At the PBEsol level, the Na_Hf defect in MoHfCN in P3m1 (1 in 9) shows a density of states within about 0.4 eV of the Fermi level of 0.329 states/eV per atom.

At the GFN1-xTB (tight binding) level, the neutral V_Se defect (site 4 of 4) in W3NbSe8 in Pmm2 (24-atom cell) shows a density of states within about 0.4 eV of the Fermi level of 0.268 states/eV per atom.

At the WC level, D022 zirconium trialuminide shows a density of states within about 0.4 eV of the Fermi level of 0.362 states/eV per atom.

According to PBE, AgCuNiAl in F-43m has a density of states within about 0.4 eV of the Fermi level of 0.412 states/eV per atom.

According to LDA, O1-CoO2 in P-3m1 has a density of states within about 0.4 eV of the Fermi level of 0.888 states/eV per atom, a spin polarisation near the Fermi level of -33.26 % and a largest spin moment on one atom of 0.526 μB.

According to PBE, pyrite-type palladium diselenide has a density of states within about 0.4 eV of the Fermi level of 0.554 states/eV per atom.

At the PBEsol level, ordered Hf0.5Zr0.5N in P4/mmm shows a density of states within about 0.4 eV of the Fermi level of 0.311 states/eV per atom, a shear modulus (Hill average) of 166.7 GPa, a Young's modulus (Hill average) of 416.7 GPa, an energy of mixing from HfN and ZrN in the Fm-3m structure of 0.489 meV/atom, a Poisson's ratio (Hill average) of 0.250 and a longitudinal speed of sound in a polycrystal of 6.847 km/s.

According to PW91, the neutral V_Au defect in GaAuO2 in P63/mmc (32-atom cell) (remark: doubtful) has a density of states within about 0.4 eV of the Fermi level of 0.143 states/eV per atom.

At the PBEsol level, the neutral Pd_Zn defect in Al4ZnPd in R-3m (24-atom cell) shows a density of states within about 0.4 eV of the Fermi level of 0.320 states/eV per atom.

According to revTPSS, the Zr_Li defect in CsCl-type HgLi (1 in 16) has a density of states within about 0.4 eV of the Fermi level of 0.390 states/eV per atom.

According to r2SCAN, delta′-niobium(III) nitride has a density of states within about 0.4 eV of the Fermi level of 0.182 states/eV per atom.

At the PBE+D3(BJ) level, ordered WSe0.5Te1.5 in Pm shows a density of states within about 0.4 eV of the Fermi level of 0.289 states/eV per atom.